Computed values

rhombohedral Bi₂Sb₂S₃Te₃ in #160
functional: SevenNet-0+D3(BJ) (machine-learned potential)
enthalpy of formation: -0.32 eV/atom

tetragonal BiPt₄Li₂AsO₈ in #99
functional: GGA-PBE
enthalpy of formation: -0.98 eV/atom

monoclinic RuCoPt₂Si₄ in #6
functional: PET-OMat-S (machine-learned potential)
enthalpy of formation: -0.62 eV/atom

monoclinic Nb₄TiZrSi₁₂ in #3
functional: PET-MAD-S 1.6 (machine-learned potential)
enthalpy of formation: -0.52 eV/atom

rhombohedral Ga₅P₃As₂ in #160
functional: PET-OMat-S (machine-learned potential)
enthalpy of formation: -0.38 eV/atom

orthorhombic Ta₃AgO₈ in #59
functional: r²SCAN
remark: doubtful: it includes the strain energy of another functional's geometry
enthalpy of formation: -2.71 eV/atom

In2Al5P7 in I-4m2
functional: GGA-PBEsol
enthalpy of formation: -0.46 eV/atom

PbCdS2 in P4/mmm
functional: PET-OMAD-S (machine-learned potential)
enthalpy of formation: -0.48 eV/atom

trigonal MoW₃Se₄Te₄ in #156
functional: MACE-MPA-0 (machine-learned potential)
remark: doubtful: it includes the strain energy of another functional's geometry
enthalpy of formation: -0.34 eV/atom

monoclinic YLa₃O₆ in #8
functional: GGA-PBEsol
enthalpy of formation: -3.54 eV/atom

orthorhombic WSnO₅ in #31
functional: GGA-PBE
remark: doubtful: it includes the strain energy of another functional's geometry
enthalpy of formation: -1.78 eV/atom

trigonal W₃VCN₃ in #156
functional: r²SCAN
remark: doubtful: it includes the strain energy of another functional's geometry
enthalpy of formation: -0.46 eV/atom

rhombohedral Ni₃Co in #166
functional: PET-OMat-S (machine-learned potential)
enthalpy of formation: 0.00 eV/atom

orthorhombic RuGa₃C₄ in #71
functional: GGA-PBEsol
enthalpy of formation: 0.76 eV/atom

orthorhombic Zn₃MgO₄ in #38
functional: WC
enthalpy of formation: -1.90 eV/atom

Ge4ScBi3Te10 in Pm
functional: r²SCAN
enthalpy of formation: -0.28 eV/atom

tetragonal YSi₂TaO₈ in #119
functional: LAK
remark: doubtful: it includes the strain energy of another functional's geometry
enthalpy of formation: -3.27 eV/atom

tetragonal SnMgO₂ in #99
functional: PBE+D2
remark: doubtful: it includes the strain energy of another functional's geometry
enthalpy of formation: -1.79 eV/atom

orthorhombic TiSi in #65, Cmmm starting structure
functional: MACE-MPA-0 (machine-learned potential)
enthalpy of formation: -0.54 eV/atom
measured: TiSi (Pnma): formation enthalpy -39.2 kcal/mol (298 K)

orthorhombic W₃NbSe₈ in #25
functional: rev-vdW-DF2
enthalpy of formation: -0.63 eV/atom

cubic Mg₃Lu in #221
functional: r²SCAN
remark: doubtful: it includes the strain energy of another functional's geometry
enthalpy of formation: -0.02 eV/atom

TiVC2 in R-3m
functional: MACE-MPA-0 (machine-learned potential)
enthalpy of formation: -0.71 eV/atom

trigonal LuYLa₂O₆ in #156, P3m1 ordering, 10% unlike pairs
functional: GGA-PBE
enthalpy of formation: -3.47 eV/atom

tetragonal Rh₅CrSc₂B₂ in #127
functional: GGA-PBE
enthalpy of formation: -0.68 eV/atom

PbMgSSe in Pmm2
functional: r²SCAN
enthalpy of formation: -0.94 eV/atom

monoclinic Ti₂ScHfSi₄ in #6
functional: PET-OMAD-S (machine-learned potential)
enthalpy of formation: -0.87 eV/atom

AlGaSnO5 in P2/m
functional: GGA-PBE
enthalpy of formation: -2.12 eV/atom

orthorhombic CrWSiN in #25
functional: r2SCAN+rVV10
remark: doubtful: it includes the strain energy of another functional's geometry
enthalpy of formation: -0.18 eV/atom

BaCd2PAs in P4mm
functional: r²SCAN
enthalpy of formation: -0.64 eV/atom

orthorhombic TiZr₃O₈ in #38
functional: r²SCAN
enthalpy of formation: -3.56 eV/atom

cubic SnHf₃O₈ in #215
functional: MACE-MPA-0+D3(BJ) (machine-learned potential)
enthalpy of formation: -3.27 eV/atom

Ga2B3P5 in Imm2
functional: LDA
remark: doubtful: it includes the strain energy of another functional's geometry
enthalpy of formation: -0.26 eV/atom